Calculated properties

- triclinic AgBaCuS3SeSn (space group P1): hybrid DFT (HSE06) (remark: doubtful: the cell and its end members may not have kept one structure) mixing enthalpy with respect to P1 BaAg2SnS3Se and P1 BaCu2SnS3Se 3.741 meV per atom